First-principles data

| formula | space group | case | functional | total (electronic + ionic) dielectric constant |
|---|---|---|---|---|
| pyrite-type CdS2 | Pa-3 | +3% uniaxial strain along [111] | DFT-PBEsol | 14.8 |